{"formula": "HfO4Si", "sg": "I41/amd", "case": "La–Si defect pair (La_Hf–Si_Hf), C1-symmetric defect with net charge -2", "xc": "r2SCAN", "mean distance from Si to 3 O neighbours (for the defect's Si) [Å]": 1.737, "net spin moment [μB]": 1}